First-principles data

Within DFT (r2SCAN), Ti impurity at the bcc W Σ9 (114)[11̄0] symmetric tilt GB (substitutional at W site, 2.35 solute atoms/nm²) is found to have a d_min(Ti-W) of 2.71 angstrom, a Q_Bader of solute Ti of 1.39 e and a normal expansion relative to the clean grain boundary of 0.01 angstrom.